RPBE//rev-vdW-DF2 run on adsorbed CH₂N on the Ru/Si-terminated (110) surface of CsCl-type RuSi (remark: the same calculation in rev-vdW-DF2 missed its lab check) finished: E_form (ref. CH₄(g), NH₃(g), H₂(g)) = 1.96 eV
r2SCAN run on N_O in amorphous In-Ga oxide (In:Ga = 3:1), 3-fold O site, pre-defect bonds to In of 2.06/2.07/2.10 Å (remark: a learned potential made the glass; not checked against measurements, and a related check on crystals missed; one site in one model; in a larger cell the conduction band may take its electrons) finished: ΔE for filling V_O with ½N₂ (q = 0 → -1, EF = E_CBM, negative if favorable) = 1.67 eV, ΔE for filling V_O with ½N₂ (q = +2 → -1, EF = E_CBM, negative if favorable) = 2.56 eV